With transition-state theory on PBEsol, we obtain for a homoepitaxial Ru adatom at the A step of Ru(0001) (square microfacet, Al in every third edge site) (remark: the same calculation in r2SCAN+rVV10 missed its lab check on barriers; the added element's arrangement is assumed) a hop frequency per pathway for crossing the descending step at 25 °C of 2.2e-06 s⁻¹, a hop frequency per pathway for crossing the descending step at 100 °C of 0.0095 s⁻¹, a hop frequency per pathway for crossing the descending step at 250 °C of 130 s⁻¹ and a hop frequency per pathway for crossing the descending step at 400 °C of 25000 s⁻¹.